| Crystal | Space group | System | Method | Theoretical electronic band gap [eV] |
|---|---|---|---|---|
| ordered In0.5Ga0.5S | - | sheet, two monolayers stacked with a 180° twist, sulfur over hollow sites | HSE06@PBE | 2.3 |
| MoSeTe | - | sheet | HSE06@PBE | 1.8 |
| LaCuSn | #194 | - | PBEsol | 0.0 |
| InS (indium monosulfide) | - | sheet, two monolayers in the same orientation, sulfur above sulfur | PBE0@PBE | 3.0 |